DFT results

PdIn (Pm-3m); PBEsol; electron-phonon resistivity at 300 K: 12.4 uOhm cm
MoB (Cmcm), on the lattice of NbB; PBEsol; electron-phonon resistivity at 300 K: 22.1 uOhm cm [expt.: unstrained MoB (β, Cmcm): resistivity = 25 μΩ cm (298 K)]
α′-Ag$_3$In (Pm$\bar{3}$m), -0.5% biaxial strain in the (001) plane; PBEsol (remark: doubtful: the k-mesh, or the interpolation on it, may be too coarse); electron-phonon resistivity at 300 K: 5.2 uOhm cm
VZrC$_2$ (P$\bar{6}$m2), on the lattice of VTaC2; r²SCAN; electron-phonon resistivity at 300 K: 18.6 uOhm cm